Q: What does revTPSS give for interstitial H in purple plague (AuAl2) (Fm-3m)?
A: The net cell magnetic moment change ΔM for one added H atom is 0.00 μB.

Task: estimate the DFT-r2SCAN result for interstitial H in Ca4LaPd3 (I4/mcm).
Answer: net cell magnetic moment change ΔM for one added H atom 0.00 μB